Relaxed structures from a DFT study of these cases:
- interstitial C in Pt2Si (I4/mmm)
- off-center C on Si's site in Pt2Si (I4/mmm)
- the rearranged defect that began as C on Pt's site in Pt2Si (I4/mmm)

They can include metastable forms and reference structures, such as a clean host or a free molecule. Learned potentials proposed many of the starting structures, and made any amorphous part.

A periodic cell (CPt143Si72), relaxed in r2SCAN:
216
Lattice="11.8364 -11.8364 0 11.8364 11.8364 0 11.8364 0 11.9089" pbc="T T T"
Si 7.894 -3.957 -0.001
Si 11.837 -3.943 0.002
Si 15.787 -3.931 0
Si 3.909 0 0.004
Si 11.844 0 0.003
Si 15.764 0 0.01
Si 11.837 3.943 0.002
Si 15.787 3.931 0
Si 7.894 3.957 -0.001
Si 19.76 0 0.162
Pt 11.844 -9.88 1.453
Pt 9.86 -7.889 1.472
Pt 13.81 -7.883 1.471
Pt 7.889 -5.933 1.476
Pt 11.834 -5.92 1.48
Pt 15.782 -5.908 1.491
Pt 5.923 -3.957 1.484
Pt 9.863 -3.95 1.487
Pt 13.808 -3.941 1.494
Pt 17.751 -3.94 1.494
Pt 3.949 -1.985 1.469
Pt 7.893 -1.976 1.485
Pt 11.837 -1.974 1.503
Pt 15.776 -1.969 1.505
Pt 19.732 -1.986 1.529
Pt 1.954 0 1.454
Pt 5.913 0 1.47
Pt 9.865 0 1.482
Pt 13.803 0 1.507
Pt 17.746 0 1.517
Pt 3.949 1.985 1.469
Pt 7.893 1.976 1.485
Pt 11.837 1.974 1.503
Pt 15.776 1.969 1.505
Pt 19.732 1.986 1.529
Pt 9.863 3.95 1.487
Pt 13.808 3.941 1.494
Pt 17.751 3.94 1.494
Pt 5.923 3.957 1.484
Pt 7.889 5.933 1.476
Pt 11.834 5.92 1.48
Pt 15.782 5.908 1.491
Pt 9.86 7.889 1.472
Pt 13.81 7.883 1.471
Pt 11.844 9.88 1.453
Pt 21.78 0 1.618
Si 13.788 -9.877 2.919
Si 13.788 9.877 2.919
Si 9.862 -5.917 2.972
Si 13.804 -5.91 2.974
Si 17.759 -5.912 2.977
Si 5.915 -1.978 2.96
Si 9.868 -1.984 2.977
Si 13.807 -1.976 2.997
Si 17.746 -1.978 3.001
Si 21.721 -2 2.986
Si 5.915 1.978 2.96
Si 9.868 1.984 2.977
Si 13.807 1.976 2.997
Si 17.746 1.978 3.001
Si 21.721 2 2.986
Si 9.862 5.917 2.972
Si 13.804 5.91 2.974
Si 17.759 5.912 2.977
Pt 15.769 -9.863 4.426
Pt 13.805 -7.892 4.436
Pt 23.675 -1.977 4.442
Pt 5.91 0 4.434
Pt 9.866 0 4.433
Pt 25.637 0 4.427
Pt 23.675 1.977 4.442
Pt 13.805 7.892 4.436
Pt 15.769 9.863 4.426
Pt 17.753 -7.892 4.458
Pt 11.836 -5.909 4.468
Pt 15.779 -5.916 4.464
Pt 19.728 -5.924 4.468
Pt 17.754 -3.95 4.483
Pt 21.7 -3.956 4.467
Pt 9.866 -3.944 4.48
Pt 13.807 -3.945 4.486
Pt 7.887 -1.974 4.454
Pt 11.837 -1.972 4.494
Pt 15.781 -1.974 4.495
Pt 19.729 -1.978 4.492
Pt 13.816 0 4.489
Pt 17.755 0 4.489
Pt 21.692 0 4.514
Pt 7.887 1.974 4.454
Pt 11.837 1.972 4.494
Pt 15.781 1.974 4.495
Pt 19.729 1.978 4.492
Pt 9.866 3.944 4.48
Pt 13.807 3.945 4.486
Pt 17.754 3.95 4.483
Pt 21.7 3.956 4.467
Pt 11.836 5.909 4.468
Pt 15.779 5.916 4.464
Pt 19.728 5.924 4.468
Pt 17.753 7.892 4.458
Si 15.772 -7.894 5.934
Si 23.676 -3.955 5.944
Si 7.88 0 5.93
Si 23.682 0 5.94
Si 27.606 0 5.919
Si 23.676 3.955 5.944
Si 15.772 7.894 5.934
Si 19.734 -7.899 5.96
Si 15.779 -3.95 5.973
Si 19.729 -3.959 5.965
Si 11.833 -3.939 5.982
Si 11.854 0 5.967
Si 15.784 0 5.984
Si 19.722 0 5.975
Si 11.833 3.939 5.982
Si 15.779 3.95 5.973
Si 19.729 3.959 5.965
Si 19.734 7.899 5.96
Pt 19.724 -9.877 7.422
Pt 17.747 -7.901 7.426
Pt 15.78 -5.926 7.444
Pt 21.702 -3.959 7.446
Pt 25.64 -3.949 7.43
Pt 23.67 -1.978 7.421
Pt 27.602 -1.971 7.414
Pt 9.872 0 7.388
Pt 25.638 0 7.42
Pt 29.575 0 7.415
Pt 23.67 1.978 7.421
Pt 27.602 1.971 7.414
Pt 25.64 3.949 7.43
Pt 21.702 3.959 7.446
Pt 15.78 5.926 7.444
Pt 17.747 7.901 7.426
Pt 19.724 9.877 7.422
Pt 21.7 -7.925 7.477
Pt 19.731 -5.936 7.452
Pt 23.671 -5.927 7.456
Pt 17.758 -3.957 7.456
Pt 13.812 -3.941 7.469
Pt 11.847 -1.965 7.474
Pt 15.786 -1.978 7.474
Pt 19.73 -1.98 7.454
Pt 13.821 0 7.478
Pt 17.758 0 7.465
Pt 21.704 0 7.452
Pt 11.847 1.965 7.474
Pt 15.786 1.978 7.474
Pt 19.73 1.98 7.454
Pt 13.812 3.941 7.469
Pt 17.758 3.957 7.456
Pt 19.731 5.936 7.452
Pt 23.671 5.927 7.456
Pt 21.7 7.925 7.477
Si 17.758 -5.943 8.934
Si 21.699 -5.943 8.94
Si 25.649 -5.912 8.939
Si 17.758 -1.98 8.946
Si 21.709 -1.984 8.931
Si 25.635 -1.974 8.92
Si 29.566 -1.957 8.907
Si 17.758 1.98 8.946
Si 21.709 1.984 8.931
Si 25.635 1.974 8.92
Si 29.566 1.957 8.907
Si 17.758 5.943 8.934
Si 21.699 5.943 8.94
Si 25.649 5.912 8.939
Si 21.71 -9.992 8.984
Si 13.811 -1.96 8.975
Si 13.811 1.96 8.975
Si 21.71 9.992 8.984
Pt 23.662 -9.896 10.447
Pt 21.688 -7.926 10.419
Pt 25.658 -7.878 10.424
Pt 19.729 -5.936 10.423
Pt 23.666 -5.93 10.426
Pt 27.636 -5.89 10.421
Pt 17.762 -3.959 10.421
Pt 21.7 -3.955 10.419
Pt 25.637 -3.947 10.42
Pt 29.611 -3.907 10.412
Pt 15.788 -1.98 10.438
Pt 19.731 -1.977 10.422
Pt 23.67 -1.975 10.419
Pt 27.597 -1.977 10.416
Pt 31.541 -1.886 10.355
Pt 17.752 0 10.43
Pt 21.702 0 10.417
Pt 25.636 0 10.413
Pt 29.53 0 10.43
Pt 31.541 1.886 10.355
Pt 15.788 1.98 10.438
Pt 19.731 1.977 10.422
Pt 23.67 1.975 10.419
Pt 27.597 1.977 10.416
Pt 25.637 3.947 10.42
Pt 29.611 3.907 10.412
Pt 17.762 3.959 10.421
Pt 21.7 3.955 10.419
Pt 19.729 5.936 10.423
Pt 23.666 5.93 10.426
Pt 27.636 5.89 10.421
Pt 21.688 7.926 10.419
Pt 25.658 7.878 10.424
Pt 23.662 9.896 10.447
Pt 13.792 0 10.459
C 32.68 0 10.56
Si 34.441 0 11.254
Si 23.672 -7.915 11.904
Si 27.627 -7.867 11.905
Si 31.561 -3.89 11.888
Si 19.728 0 11.906
Si 31.561 3.89 11.888
Si 23.672 7.915 11.904
Si 27.627 7.867 11.905

A periodic cell (CPt143Si72), relaxed in r2SCAN:
216
Lattice="11.8364 -11.8364 0 11.8364 11.8364 0 11.8364 0 11.9089" pbc="T T T"
Si 7.901 -7.878 0.02
Si 15.775 -7.877 0.006
Si 11.842 -7.847 0.036
Si 11.845 -3.93 0.001
Si 15.778 -3.943 0.005
Si 3.888 0.008 0.001
Si 19.786 -0.028 0.021
Si 11.83 7.904 0
Pt 11.818 -9.91 1.428
Pt 9.865 -7.875 1.501
Pt 13.795 -7.892 1.501
Pt 7.891 -5.903 1.501
Pt 11.837 -5.895 1.512
Pt 15.772 -5.918 1.502
Pt 17.746 -3.955 1.492
Pt 5.915 -3.944 1.488
Pt 9.864 -3.939 1.485
Pt 13.813 -3.939 1.502
Pt 3.94 -1.976 1.473
Pt 7.886 -1.969 1.487
Pt 11.843 -1.969 1.498
Pt 15.786 -1.97 1.492
Pt 19.717 -2.001 1.509
Pt 1.948 -0.003 1.476
Pt 5.901 0.001 1.47
Pt 9.864 -0.002 1.467
Pt 13.819 -0.002 1.486
Pt 17.769 -0.004 1.495
Pt 3.933 1.98 1.479
Pt 7.884 1.972 1.48
Pt 11.843 1.97 1.488
Pt 15.795 1.969 1.487
Pt 19.731 1.98 1.531
Pt 5.911 3.947 1.489
Pt 9.862 3.943 1.479
Pt 13.817 3.941 1.483
Pt 17.759 3.952 1.5
Pt 7.883 5.912 1.483
Pt 11.837 5.913 1.476
Pt 15.782 5.918 1.485
Pt 9.857 7.874 1.476
Pt 13.803 7.891 1.471
Pt 11.828 9.883 1.46
Pt 21.676 -0.031 1.583
Si 13.777 -9.881 2.94
Si 13.791 9.874 2.936
Si 9.863 -5.904 2.994
Si 13.809 -5.912 2.996
Si 17.749 -5.922 2.984
Si 5.911 -1.976 2.967
Si 9.866 -1.99 2.972
Si 13.817 -1.977 2.99
Si 17.748 -1.98 2.985
Si 21.714 -2.017 2.983
Si 5.904 1.974 2.965
Si 9.863 1.982 2.958
Si 13.824 1.971 2.974
Si 17.757 1.971 2.986
Si 21.733 1.988 2.975
Si 9.86 5.91 2.97
Si 13.81 5.916 2.966
Si 17.755 5.924 2.984
Pt 15.768 -9.866 4.449
Pt 23.674 -1.977 4.442
Pt 5.904 -0.001 4.442
Pt 9.864 0.001 4.393
Pt 25.639 -0.002 4.445
Pt 7.886 1.973 4.443
Pt 11.842 1.974 4.448
Pt 13.808 7.892 4.439
Pt 15.77 9.864 4.444
Pt 13.807 -7.895 4.465
Pt 17.751 -7.896 4.469
Pt 11.838 -5.912 4.489
Pt 15.78 -5.922 4.484
Pt 19.725 -5.925 4.467
Pt 17.751 -3.952 4.475
Pt 21.699 -3.96 4.468
Pt 9.865 -3.942 4.491
Pt 13.81 -3.946 4.496
Pt 7.887 -1.975 4.463
Pt 11.841 -1.976 4.481
Pt 15.785 -1.976 4.486
Pt 19.728 -1.979 4.466
Pt 13.822 -0.001 4.467
Pt 17.754 -0.003 4.474
Pt 21.698 -0.003 4.491
Pt 15.786 1.971 4.476
Pt 19.733 1.976 4.472
Pt 23.676 1.976 4.459
Pt 9.864 3.94 4.467
Pt 13.811 3.945 4.462
Pt 17.755 3.948 4.472
Pt 21.703 3.952 4.475
Pt 11.838 5.914 4.454
Pt 15.78 5.919 4.462
Pt 19.727 5.925 4.481
Pt 17.753 7.894 4.472
Si 23.68 -3.948 5.941
Si 7.857 -0.011 5.918
Si 11.867 -0.01 5.931
Si 23.683 0.002 5.947
Si 27.619 0.002 5.946
Si 15.779 7.899 5.946
Si 15.784 -7.905 5.959
Si 19.733 -7.895 5.957
Si 19.722 -3.952 5.958
Si 11.835 -3.936 5.991
Si 15.78 -3.944 5.979
Si 15.778 -0.003 5.975
Si 19.716 0 5.959
Si 15.778 3.945 5.959
Si 19.727 3.949 5.96
Si 23.678 3.946 5.961
Si 11.834 3.953 5.953
Si 19.73 7.901 5.976
Pt 9.861 -0.091 7.289
Pt 19.72 -9.89 7.422
Pt 17.762 -7.9 7.448
Pt 19.734 -5.925 7.448
Pt 23.671 -5.918 7.441
Pt 21.702 -3.945 7.438
Pt 25.646 -3.942 7.43
Pt 19.724 -1.973 7.438
Pt 23.676 -1.972 7.422
Pt 27.622 -1.97 7.439
Pt 21.701 0 7.439
Pt 25.651 0.002 7.431
Pt 11.864 1.955 7.404
Pt 19.725 1.974 7.443
Pt 23.676 1.972 7.444
Pt 13.811 3.948 7.444
Pt 17.752 3.947 7.444
Pt 21.701 3.949 7.448
Pt 25.65 3.941 7.446
Pt 15.781 5.923 7.436
Pt 21.704 -7.915 7.465
Pt 15.787 -5.926 7.453
Pt 13.814 -3.941 7.481
Pt 17.756 -3.95 7.454
Pt 11.847 -1.975 7.478
Pt 15.776 -1.973 7.477
Pt 13.813 -0.004 7.478
Pt 17.751 0.002 7.456
Pt 29.588 -0.006 7.452
Pt 15.775 1.974 7.462
Pt 27.634 1.968 7.454
Pt 19.728 5.923 7.452
Pt 23.675 5.92 7.46
Pt 17.749 7.894 7.451
Pt 21.7 7.915 7.488
Pt 19.716 9.857 7.46
Si 21.717 -10.03 8.746
Si 17.761 -5.933 8.939
Si 21.703 -5.912 8.934
Si 25.652 -5.907 8.928
Si 17.749 -1.969 8.94
Si 21.704 -1.975 8.924
Si 25.649 -1.969 8.922
Si 17.748 1.975 8.938
Si 21.703 1.976 8.93
Si 25.654 1.969 8.929
Si 17.746 5.919 8.931
Si 21.698 5.927 8.939
Si 25.656 5.909 8.942
Si 29.606 -1.97 8.955
Si 13.785 -1.944 8.991
Si 13.798 1.973 8.961
Si 29.654 1.96 8.963
Si 21.692 9.973 9.001
C 21.787 -10.841 10.358
Pt 23.676 -9.693 10.418
Pt 25.671 -7.854 10.421
Pt 21.695 -7.819 10.426
Pt 19.713 -5.901 10.426
Pt 23.687 -5.893 10.425
Pt 27.618 -5.911 10.424
Pt 29.576 -3.957 10.424
Pt 17.744 -3.936 10.42
Pt 21.7 -3.936 10.417
Pt 25.655 -3.931 10.418
Pt 15.759 -1.957 10.437
Pt 19.724 -1.967 10.414
Pt 23.677 -1.967 10.412
Pt 27.629 -1.963 10.42
Pt 31.583 -1.953 10.441
Pt 17.738 0.003 10.428
Pt 21.701 0.001 10.415
Pt 25.654 0.001 10.414
Pt 29.628 0.01 10.44
Pt 15.766 1.972 10.434
Pt 19.724 1.972 10.418
Pt 23.677 1.971 10.423
Pt 27.634 1.966 10.418
Pt 17.746 3.943 10.421
Pt 21.699 3.944 10.419
Pt 25.655 3.938 10.422
Pt 29.625 3.912 10.428
Pt 19.721 5.916 10.418
Pt 23.673 5.917 10.423
Pt 27.64 5.897 10.425
Pt 21.691 7.894 10.426
Pt 25.65 7.876 10.427
Pt 13.716 0.031 10.486
Pt 31.685 1.964 10.526
Pt 23.628 9.887 10.455
Si 34.771 0.066 11.477
Si 15.782 -3.952 11.904
Si 19.723 -3.935 11.907
Si 31.55 -3.942 11.899
Si 19.716 -0.001 11.902
Si 23.685 -0.004 11.906
Si 27.636 0 11.908
Si 19.719 3.945 11.905
Si 23.678 3.941 11.905
Si 27.635 3.936 11.908
